Relaxed structures from a DFT study of As at the Σ5 (310)[001] symmetric tilt grain boundary in bcc Mo

They can include metastable forms and reference structures, such as a clean host or a free molecule. Learned potentials proposed many of the starting structures, and made any amorphous part.

A slab (AsMo130), relaxed in r2SCAN with the first 15 atoms held:
131
Lattice="7.8769 4.9818 0 -7.8769 4.9818 0 0 0 37.72" pbc="T T F"
Mo -1.161 1.522 17.173
Mo 1.989 1.522 17.173
Mo -2.737 6.504 17.173
Mo 0.414 6.504 17.173
Mo 3.565 6.504 17.173
Mo -4.721 4.457 18.357
Mo -1.57 4.457 18.357
Mo 1.581 4.457 18.357
Mo 4.732 4.457 18.357
Mo 0.005 9.439 18.357
Mo -1.973 1.498 19.564
Mo 1.178 1.498 19.564
Mo -3.548 6.48 19.564
Mo -0.397 6.48 19.564
Mo 2.754 6.48 19.564
Mo -2.824 3.409 6.493
Mo 0.327 3.409 6.493
Mo 3.478 3.409 6.493
Mo -1.248 8.391 6.493
Mo 1.903 8.391 6.493
Mo -1.251 1.573 7.282
Mo 1.899 1.573 7.282
Mo -2.827 6.554 7.282
Mo 0.324 6.554 7.282
Mo 3.475 6.555 7.282
Mo -4.403 4.507 8.245
Mo -1.253 4.507 8.245
Mo 1.898 4.507 8.245
Mo 5.049 4.507 8.245
Mo 0.323 9.488 8.245
Mo -2.825 2.5 9.289
Mo 0.326 2.5 9.289
Mo 3.477 2.5 9.289
Mo -1.25 7.481 9.289
Mo 1.901 7.482 9.289
Mo -5.977 5.488 10.256
Mo -2.826 5.488 10.256
Mo 0.324 5.488 10.256
Mo 3.475 5.488 10.256
Mo 6.626 5.488 10.256
Mo -4.399 3.506 11.27
Mo -1.248 3.506 11.27
Mo 1.902 3.506 11.27
Mo 5.053 3.506 11.27
Mo 0.327 8.488 11.27
Mo 0.32 1.516 12.264
Mo -4.406 6.498 12.265
Mo -1.255 6.498 12.265
Mo 1.896 6.498 12.265
Mo 5.047 6.498 12.264
Mo -5.982 4.506 13.257
Mo -2.831 4.507 13.257
Mo 0.32 4.507 13.257
Mo 3.471 4.507 13.257
Mo 6.622 4.506 13.257
Mo -1.253 2.52 14.249
Mo 1.898 2.52 14.249
Mo -2.828 7.502 14.249
Mo 0.323 7.502 14.249
Mo 3.474 7.502 14.248
Mo 0.328 0.511 15.246
Mo -4.399 5.493 15.247
Mo -1.248 5.493 15.247
Mo 1.903 5.493 15.247
Mo 5.054 5.493 15.247
Mo -2.841 3.52 16.249
Mo 0.31 3.52 16.249
Mo 3.461 3.52 16.249
Mo -1.265 8.502 16.249
Mo 1.886 8.502 16.249
Mo -3.456 3.494 20.469
Mo -0.305 3.493 20.467
Mo 2.845 3.493 20.467
Mo -1.881 8.476 20.47
Mo 1.27 8.474 20.468
Mo -0.319 0.481 21.474
Mo -5.046 5.462 21.474
Mo -1.894 5.462 21.474
Mo 1.256 5.462 21.476
Mo 4.407 5.461 21.474
Mo -1.887 2.492 22.483
Mo 1.263 2.493 22.487
Mo -3.464 7.474 22.483
Mo -0.312 7.474 22.484
Mo 2.838 7.474 22.485
Mo -6.61 4.477 23.463
Mo -3.46 4.478 23.463
Mo -0.306 4.477 23.461
Mo 2.841 4.477 23.461
Mo 5.994 4.478 23.463
Mo -0.306 1.486 24.461
Mo -5.037 6.468 24.461
Mo -1.885 6.467 24.456
Mo 1.267 6.47 24.465
Mo 4.418 6.467 24.456
Mo -5.042 3.486 25.462
Mo -1.89 3.482 25.457
Mo 1.26 3.486 25.47
Mo 4.408 3.482 25.456
Mo -0.316 8.468 25.461
Mo -6.617 5.473 26.464
Mo -3.468 5.476 26.455
Mo -0.316 5.472 26.454
Mo 2.836 5.472 26.454
Mo 5.989 5.476 26.455
Mo -3.466 2.472 27.446
Mo -1.881 7.454 27.446
Mo -0.313 2.485 27.468
Mo 2.842 2.486 27.468
Mo 1.265 7.457 27.47
Mo -5.031 4.457 28.441
Mo -1.896 4.462 28.408
Mo 4.426 4.463 28.407
Mo -0.314 9.438 28.441
Mo 1.265 4.472 28.451
Mo -1.895 1.485 29.464
Mo 1.264 1.473 29.467
Mo -3.455 6.467 29.464
Mo -0.31 6.464 29.481
Mo 2.839 6.463 29.482
Mo -3.458 3.517 30.416
Mo -1.897 8.497 30.416
Mo -0.354 3.535 30.466
Mo 2.875 3.535 30.466
Mo 1.261 8.474 30.454
Mo -0.299 0.452 31.244
Mo 4.457 5.348 31.233
Mo -5.051 5.435 31.245
Mo -1.928 5.351 31.235
Mo 1.264 5.55 31.239
As 1.263 2.376 32.154

A slab (AsMo129), relaxed in r2SCAN with the first 15 atoms held:
130
Lattice="7.8769 4.9818 0 -7.8769 4.9818 0 0 0 37.72" pbc="T T F"
Mo -1.161 1.522 17.173
Mo 1.989 1.522 17.173
Mo -2.737 6.504 17.173
Mo 0.414 6.504 17.173
Mo 3.565 6.504 17.173
Mo -4.721 4.457 18.357
Mo -1.57 4.457 18.357
Mo 1.581 4.457 18.357
Mo 4.732 4.457 18.357
Mo 0.005 9.439 18.357
Mo -1.973 1.498 19.564
Mo 1.178 1.498 19.564
Mo -3.548 6.48 19.564
Mo -0.397 6.48 19.564
Mo 2.754 6.48 19.564
Mo 0.368 3.38 6.476
Mo 3.434 3.383 6.477
Mo -2.799 3.485 6.52
Mo -1.276 8.467 6.518
Mo -1.216 1.581 7.307
Mo 1.9 1.568 7.286
Mo -2.862 6.563 7.306
Mo 0.24 6.536 7.385
Mo 3.558 6.533 7.385
Mo -1.263 4.515 8.237
Mo 1.898 4.51 8.228
Mo 5.059 4.515 8.236
Mo -4.392 4.508 8.27
Mo 0.311 9.49 8.27
Mo 1.9 7.495 9.222
Mo -2.838 2.483 9.294
Mo 0.329 2.511 9.291
Mo 3.471 2.511 9.292
Mo -1.238 7.464 9.294
Mo -5.976 5.48 10.25
Mo -2.833 5.485 10.258
Mo 0.327 5.498 10.291
Mo 3.474 5.498 10.292
Mo 6.633 5.484 10.257
Mo -4.407 3.504 11.271
Mo -1.251 3.508 11.265
Mo 1.902 3.507 11.267
Mo 5.056 3.509 11.264
Mo 0.334 8.486 11.272
Mo 1.896 6.497 12.246
Mo 0.322 1.516 12.263
Mo -4.409 6.498 12.263
Mo -1.252 6.498 12.275
Mo 5.043 6.498 12.274
Mo -5.983 4.505 13.26
Mo -2.831 4.509 13.253
Mo 0.32 4.502 13.263
Mo 3.471 4.502 13.263
Mo 6.621 4.511 13.253
Mo -1.25 2.521 14.249
Mo 1.898 2.517 14.248
Mo -2.831 7.502 14.248
Mo 0.32 7.499 14.246
Mo 3.475 7.501 14.246
Mo 0.329 0.511 15.246
Mo -4.396 5.494 15.247
Mo 1.904 5.495 15.245
Mo -1.245 5.493 15.253
Mo 5.053 5.492 15.253
Mo -2.84 3.521 16.247
Mo 0.311 3.52 16.248
Mo 3.462 3.521 16.248
Mo -1.263 8.503 16.247
Mo 1.887 8.502 16.251
Mo -3.457 3.493 20.467
Mo -0.306 3.494 20.469
Mo 2.845 3.492 20.468
Mo -1.881 8.475 20.468
Mo 1.27 8.475 20.467
Mo -0.319 0.48 21.473
Mo -5.045 5.462 21.476
Mo -1.895 5.462 21.474
Mo 1.257 5.463 21.474
Mo 4.406 5.463 21.474
Mo -1.889 2.492 22.483
Mo 1.263 2.493 22.485
Mo -3.464 7.474 22.484
Mo -0.312 7.474 22.483
Mo 2.839 7.475 22.487
Mo -6.608 4.477 23.46
Mo -3.461 4.477 23.461
Mo -0.307 4.478 23.463
Mo 2.843 4.477 23.463
Mo 5.992 4.478 23.463
Mo -0.31 1.485 24.455
Mo -5.035 6.471 24.465
Mo -1.883 6.467 24.456
Mo 1.269 6.468 24.461
Mo 4.415 6.468 24.461
Mo -5.042 3.486 25.47
Mo -1.893 3.482 25.456
Mo 1.26 3.487 25.462
Mo 4.411 3.487 25.462
Mo -0.314 8.464 25.456
Mo -6.618 5.472 26.454
Mo -3.466 5.473 26.454
Mo -0.313 5.476 26.455
Mo 2.835 5.474 26.464
Mo 5.984 5.476 26.455
Mo -0.306 2.473 27.446
Mo -1.89 7.454 27.446
Mo -3.459 2.486 27.468
Mo 2.84 2.476 27.47
Mo 1.262 7.467 27.468
Mo -1.875 4.463 28.407
Mo 1.262 4.456 28.442
Mo 4.421 4.457 28.442
Mo -0.32 9.445 28.408
Mo -5.037 4.472 28.451
Mo -1.88 1.486 29.464
Mo 1.265 1.482 29.481
Mo -3.463 6.463 29.482
Mo -0.319 6.468 29.464
Mo 2.84 6.455 29.467
Mo -0.321 3.515 30.416
Mo -1.883 8.499 30.416
Mo -3.427 3.536 30.465
Mo 2.836 3.494 30.454
Mo 1.222 8.518 30.466
Mo -0.354 0.37 31.235
Mo -1.843 5.35 31.233
Mo 1.277 5.435 31.245
Mo 4.401 5.436 31.245
Mo -5.038 5.546 31.238
As 2.838 7.358 32.156

A slab (Mo130), relaxed in r2SCAN with the first 15 atoms held:
130
Lattice="7.8769 4.9818 0 -7.8769 4.9818 0 0 0 37.72" pbc="T T F"
Mo -1.161 1.522 17.173
Mo 1.989 1.522 17.173
Mo -2.737 6.504 17.173
Mo 0.414 6.504 17.173
Mo 3.565 6.504 17.173
Mo -4.721 4.457 18.357
Mo -1.57 4.457 18.357
Mo 1.581 4.457 18.357
Mo 4.732 4.457 18.357
Mo 0.005 9.439 18.357
Mo -1.973 1.498 19.564
Mo 1.178 1.498 19.564
Mo -3.548 6.48 19.564
Mo -0.397 6.48 19.564
Mo 2.754 6.48 19.564
Mo 0.368 3.381 6.476
Mo 3.435 3.383 6.477
Mo -2.799 3.486 6.519
Mo -1.277 8.467 6.518
Mo -1.216 1.581 7.306
Mo 1.9 1.568 7.285
Mo -2.862 6.563 7.305
Mo 0.24 6.537 7.384
Mo 3.558 6.534 7.384
Mo -1.263 4.516 8.236
Mo 1.898 4.51 8.227
Mo 5.059 4.515 8.236
Mo -4.392 4.508 8.269
Mo 0.311 9.491 8.27
Mo 1.9 7.495 9.221
Mo -2.838 2.483 9.294
Mo 0.329 2.511 9.291
Mo 3.471 2.512 9.291
Mo -1.238 7.464 9.293
Mo -5.976 5.48 10.249
Mo -2.833 5.485 10.257
Mo 0.327 5.498 10.291
Mo 3.474 5.498 10.292
Mo 6.633 5.484 10.256
Mo -4.407 3.504 11.271
Mo -1.251 3.508 11.264
Mo 1.902 3.507 11.266
Mo 5.056 3.509 11.264
Mo 0.334 8.486 11.271
Mo 1.896 6.497 12.246
Mo 0.322 1.516 12.262
Mo -4.409 6.498 12.263
Mo -1.252 6.498 12.274
Mo 5.043 6.498 12.274
Mo -5.983 4.505 13.26
Mo -2.831 4.51 13.252
Mo 0.32 4.502 13.262
Mo 3.471 4.501 13.262
Mo 6.621 4.511 13.252
Mo -1.25 2.521 14.249
Mo 1.898 2.517 14.248
Mo -2.831 7.502 14.248
Mo 0.32 7.499 14.246
Mo 3.475 7.501 14.245
Mo 0.329 0.511 15.246
Mo -4.396 5.493 15.247
Mo 1.904 5.495 15.245
Mo -1.245 5.493 15.252
Mo 5.053 5.492 15.253
Mo -2.84 3.521 16.247
Mo 0.311 3.52 16.248
Mo 3.462 3.521 16.248
Mo -1.263 8.503 16.246
Mo 1.887 8.503 16.25
Mo -3.457 3.494 20.467
Mo -0.305 3.494 20.471
Mo 2.845 3.492 20.467
Mo -1.881 8.475 20.47
Mo 1.27 8.475 20.467
Mo -0.32 0.48 21.473
Mo -5.046 5.463 21.48
Mo -1.894 5.461 21.474
Mo 1.256 5.462 21.472
Mo 4.405 5.462 21.473
Mo -1.887 2.493 22.482
Mo 1.263 2.492 22.485
Mo -3.465 7.474 22.485
Mo -0.313 7.475 22.482
Mo 2.839 7.474 22.487
Mo -6.608 4.477 23.46
Mo -3.461 4.478 23.461
Mo -0.309 4.479 23.469
Mo 2.842 4.475 23.46
Mo 5.994 4.48 23.468
Mo -0.311 1.483 24.456
Mo -5.036 6.472 24.471
Mo -1.883 6.465 24.456
Mo 1.268 6.47 24.457
Mo 4.415 6.47 24.457
Mo -5.043 3.489 25.466
Mo -1.891 3.48 25.456
Mo 1.259 3.487 25.465
Mo 4.41 3.487 25.465
Mo -0.318 8.462 25.457
Mo 2.835 5.468 26.444
Mo -6.617 5.475 26.456
Mo -3.467 5.475 26.456
Mo -0.32 5.473 26.466
Mo 5.99 5.473 26.466
Mo -0.303 2.468 27.446
Mo -1.894 7.45 27.447
Mo -3.451 2.482 27.457
Mo 2.84 2.479 27.476
Mo 1.254 7.463 27.457
Mo -1.883 4.467 28.416
Mo -0.314 9.449 28.416
Mo -5.036 4.48 28.451
Mo 1.257 4.459 28.452
Mo 4.426 4.46 28.452
Mo 2.84 6.456 29.397
Mo -1.872 1.503 29.473
Mo 1.261 1.481 29.49
Mo -3.459 6.463 29.491
Mo -0.326 6.484 29.473
Mo -0.34 3.541 30.41
Mo -1.864 8.524 30.41
Mo -3.482 3.48 30.483
Mo 2.837 3.532 30.453
Mo 1.278 8.461 30.482
Mo -0.338 0.368 31.25
Mo -1.859 5.352 31.248
Mo -5.037 5.553 31.247
Mo 1.313 5.518 31.294
Mo 4.363 5.519 31.292
Mo 2.833 7.359 32.185

A slab (AsMo129), relaxed in r2SCAN with the first 15 atoms held:
130
Lattice="7.8769 4.9818 0 -7.8769 4.9818 0 0 0 37.72" pbc="T T F"
Mo -1.161 1.522 17.173
Mo 1.989 1.522 17.173
Mo -2.737 6.504 17.173
Mo 0.414 6.504 17.173
Mo 3.565 6.504 17.173
Mo -4.721 4.457 18.357
Mo -1.57 4.457 18.357
Mo 1.581 4.457 18.357
Mo 4.732 4.457 18.357
Mo 0.005 9.439 18.357
Mo -1.973 1.498 19.564
Mo 1.178 1.498 19.564
Mo -3.548 6.48 19.564
Mo -0.397 6.48 19.564
Mo 2.754 6.48 19.564
As 1.898 8.471 6.435
Mo 0.327 3.383 6.485
Mo 3.467 3.384 6.486
Mo -2.814 3.461 6.497
Mo -1.274 8.445 6.496
Mo 1.896 1.535 7.227
Mo -1.263 1.586 7.298
Mo -2.822 6.568 7.298
Mo 0.291 6.52 7.358
Mo 3.5 6.518 7.356
Mo -1.264 4.496 8.236
Mo 1.896 4.478 8.228
Mo 5.054 4.496 8.237
Mo -4.378 4.527 8.297
Mo 0.29 9.51 8.296
Mo 1.897 7.495 9.218
Mo -2.831 2.478 9.298
Mo 0.323 2.497 9.282
Mo 3.471 2.496 9.283
Mo -1.25 7.459 9.297
Mo -5.979 5.487 10.262
Mo -2.82 5.487 10.274
Mo 0.319 5.492 10.277
Mo 3.476 5.491 10.277
Mo 6.617 5.486 10.273
Mo -4.401 3.506 11.274
Mo -1.247 3.508 11.266
Mo 1.901 3.505 11.262
Mo 5.049 3.508 11.266
Mo 0.324 8.487 11.275
Mo 1.895 6.501 12.235
Mo 0.32 1.517 12.265
Mo -4.409 6.499 12.266
Mo -1.251 6.496 12.274
Mo 5.04 6.495 12.274
Mo -5.982 4.502 13.259
Mo -2.834 4.504 13.259
Mo 0.321 4.502 13.263
Mo 3.47 4.502 13.264
Mo 6.623 4.505 13.258
Mo -1.251 2.52 14.25
Mo -2.83 7.501 14.249
Mo 0.322 7.497 14.249
Mo 3.474 7.499 14.249
Mo 1.899 2.516 14.251
Mo 0.329 0.51 15.247
Mo -4.397 5.491 15.248
Mo 1.904 5.494 15.243
Mo -1.246 5.492 15.255
Mo 5.053 5.49 15.255
Mo -2.841 3.52 16.249
Mo 0.311 3.519 16.248
Mo 3.461 3.519 16.249
Mo -1.265 8.502 16.249
Mo 1.886 8.501 16.251
Mo -3.456 3.493 20.466
Mo -0.305 3.493 20.467
Mo 2.845 3.493 20.466
Mo -1.88 8.475 20.466
Mo 1.27 8.475 20.466
Mo -0.32 0.48 21.473
Mo -5.046 5.462 21.474
Mo -1.895 5.463 21.474
Mo 1.256 5.463 21.473
Mo 4.406 5.463 21.473
Mo -1.889 2.494 22.485
Mo 1.262 2.494 22.485
Mo -3.464 7.476 22.485
Mo -0.313 7.475 22.485
Mo 2.837 7.475 22.485
Mo -6.611 4.479 23.461
Mo -3.46 4.479 23.461
Mo -0.309 4.479 23.461
Mo 2.842 4.479 23.461
Mo 5.992 4.479 23.461
Mo -0.31 1.488 24.459
Mo -5.036 6.47 24.459
Mo -1.885 6.47 24.459
Mo 1.265 6.47 24.459
Mo 4.416 6.47 24.459
Mo -5.044 3.486 25.462
Mo -1.893 3.486 25.462
Mo 1.258 3.486 25.462
Mo 4.409 3.486 25.462
Mo -0.318 8.468 25.462
Mo -6.618 5.472 26.451
Mo -3.467 5.472 26.451
Mo -0.317 5.472 26.451
Mo 2.834 5.472 26.451
Mo 5.985 5.472 26.451
Mo -3.463 2.472 27.462
Mo -0.312 2.472 27.461
Mo 2.839 2.472 27.461
Mo -1.887 7.454 27.461
Mo 1.264 7.454 27.461
Mo -5.038 4.467 28.43
Mo -1.887 4.467 28.43
Mo 1.264 4.467 28.43
Mo 4.415 4.467 28.43
Mo -0.311 9.449 28.43
Mo -1.888 1.492 29.476
Mo 1.263 1.492 29.475
Mo -3.463 6.474 29.476
Mo -0.312 6.474 29.476
Mo 2.839 6.474 29.476
Mo -3.468 3.54 30.437
Mo -0.317 3.54 30.437
Mo 2.833 3.54 30.437
Mo -1.893 8.522 30.437
Mo 1.258 8.522 30.437
Mo -0.313 0.395 31.228
Mo -5.039 5.377 31.227
Mo -1.888 5.377 31.228
Mo 1.263 5.377 31.228
Mo 4.413 5.377 31.228
